HfN₇NbTaZr₄ (space group Cm); PBEsol (remark: doubtful: it includes the strain energy of another functional's geometry); mixing enthalpy with respect to C2/m HfZr₄Nb₂N₇ and C2/m HfZr₄Ta₂N₇: -0.528 meV atom⁻¹